When a C atom (in C3H7O; bonded to H, O and 2 C) of the adsorbed product of the step Ti(OiPr)4 → Ti(OiPr)3* + OiPr* on bare monoclinic-phase HfO<sub>2</sub> (-111) substrate (areal coverage of 0.76 per square nanometer) is calculated with r²SCAN ΔSCF on r²SCAN+rVV10 geometries (remark: its lab check passed, but had no case like this; the product may have lower forms), the C 1s core ionization energy (relative to the vacuum level of the surface with no adsorbate, calibrated using one experimental peak) is 291.20 eV. When a C atom (in a molecule with no bond to the surface; bonded to 3 H and N; one of 4 alike) of intact adsorbed W(NtBu)2(NMe2)2 on α-cristobalite SiO<sub>2</sub>(101) surface with 2.4 OSi(CH3)3 and 2.4 OH groups per nm² (areal coverage of 0.61 per square nanometer) is calculated with PBEsol ΔSCF on r²SCAN+rVV10 geometries (remark: its lab check passed, but had no case like this; one of several forms of this termination), the C 1s core ionization energy (relative to the vacuum level of the surface with no adsorbate, calibrated using one experimental peak) is 289.89 eV.